{"formula": "(101) surface of α-cristobalite SiO2 with 4.9 Q³ silanols per nm²", "case": "reaction B-O-H* + SiH3(NiPr2) → B-O-SiH3* + HNiPr2 (next cycle's ligand exchange; following O-H* + BCl3 → O-BCl2* + HCl and then O-BCl2* + H2O → O-BCl(OH)* + HCl and then O-BCl(OH)* + H2O → O-B(OH)2* + HCl; the grafted B is bonded to one O of the surface), 1.63 nm² cell", "xc": "rev-vdW-DF2//r2SCAN+rVV10", "remark": "r2SCAN+rVV10 missed its lab check on barriers", "barrier height ΔE‡ referenced to the adsorbed reactant state [eV]": 0.18, "relative energy of the TS (separated reactants = 0) [eV]": -0.54, "ΔE‡_rev (adsorbed products → TS) [eV]": 0.33, "overall activation energy (maximum energy increase from any state to any later state, including desorption) [eV]": 0.35}